{"formula": "monoclinic Ti₃La₂O₉", "sg": "C2/m, no. 12", "case": "(313̄) surface, top layer half a layer of O, then La₂Ti₃O₃, from the bulk band edges", "xc": "r²SCAN", "valence band maximum below the vacuum level [eV]": 6.77}
{"formula": "TiO2", "sg": "P42/mnm", "case": "Br migration by the interstitial mechanism, rutile, charge +1", "xc": "HSE", "E_mig for 3D diffusion [eV]": 1.00}